Computed values

Compound  Case  Functional  Remark  Bond dissociation energy D_0 [eV]
gas-phase dissociation InEt2 → InEt + C2H5  -  r2SCAN-D4//ωB97X-D3(BJ)  not checked against measurements  0.89
loss of SH from TiH₃(SH) to give TiH₃ in the gas phase  -  CCSD(T)//ωB97X-D3(BJ)  not checked against measurements  3.37
the gas-phase dissociation CrO → Cr + O  -  B2GP-PLYP-D3(BJ)//ωB97X-D3(BJ)  not checked against measurements; spin-contaminated  3.96
gas-phase bond fission of NbO₂F yielding NbO₂ + F  -  PBE0-D3(BJ)//ωB97X-D3(BJ)  not checked against measurements  5.94
gas-phase dissociation HfCp2Me2 → HfCp2Me + CH3  -  B2GP-PLYP-D3(BJ)//ωB97X-D3(BJ)  not checked against measurements  2.91
the gas-phase dissociation CFClI → CFCl + I  -  ωB97M-V//ωB97X-D3(BJ)  not checked against measurements  1.10
gas-phase dissociation MgCpBr → MgBr + Cp  -  PBE0-D3(BJ)//ωB97X-D3(BJ)  not checked against measurements  3.46
gas-phase bond fission of AlH₂(OH) yielding AlH(OH) + H  -  B2GP-PLYP-D3(BJ)//ωB97X-D3(BJ)  not checked against measurements  3.51
gas-phase dissociation GeCl4(PMe3) → GeCl3(PMe3) + Cl  -  PBE0-D3(BJ)//ωB97X-D3(BJ)  not checked against measurements  3.15
gas-phase dissociation Zn(acac) → Zn + acac  acac: acetylacetonato  PBE0-D3(BJ)//ωB97X-D3(BJ)  not checked against measurements  1.71
the gas-phase dissociation OBr2 → BrO + Br  -  B2GP-PLYP-D3(BJ)//ωB97X-D3(BJ)  not checked against measurements  1.31
the gas-phase dissociation PdO(OH) → Pd(OH) + O  -  ωB97M-V//ωB97X-D3(BJ)  not checked against measurements  2.50
the gas-phase dissociation GaCl2(NEtMe) → GaCl2 + NEtMe  -  r2SCAN-D4//ωB97X-D3(BJ)  not checked against measurements  2.88
gas-phase dissociation PH2(vinyl) → PH(vinyl) + H  -  CCSD(T)//ωB97X-D3(BJ)  not checked against measurements  3.24
the gas-phase dissociation RuCl2 → RuCl + Cl  -  ωB97M-V//ωB97X-D3(BJ)  not checked against measurements  3.81
gas-phase dissociation SH(NEtMe) → SH + NEtMe  -  B2GP-PLYP-D3(BJ)//ωB97X-D3(BJ)  not checked against measurements  2.43
gas-phase bond fission of GaHF yielding GaF + H  -  r2SCAN-D4//ωB97X-D3(BJ)  not checked against measurements  1.00
the gas-phase dissociation GaMeBr2 → GaMeBr + Br  -  CCSD(T)//ωB97X-D3(BJ)  not checked against measurements  3.79
gas-phase dissociation SiMe3Et → SiMe3 + C2H5  -  CCSD(T)//ωB97X-D3(BJ)  not checked against measurements  3.78
gas-phase dissociation SnH2(py) → SnH2 + pyridine  py: pyridine  B2GP-PLYP-D3(BJ)//ωB97X-D3(BJ)  not checked against measurements  0.99
loss of OH from SiCl₂(OH) to give SiCl₂ in the gas phase  -  ωB97M-V//ωB97X-D3(BJ)  not checked against measurements  3.39
gas-phase bond fission of ZnCl(NH₂) yielding Zn(NH₂) + Cl  -  r2SCAN-D4//ωB97X-D3(BJ)  not checked against measurements  4.55
the gas-phase dissociation MeCHO → HCO + CH3  parent molecule: acetaldehyde  B2GP-PLYP-D3(BJ)//ωB97X-D3(BJ)  not checked against measurements  3.47
the gas-phase dissociation ScCl3(AsH3) → ScCl2(AsH3) + Cl  -  PBE0-D3(BJ)//ωB97X-D3(BJ)  not checked against measurements  5.20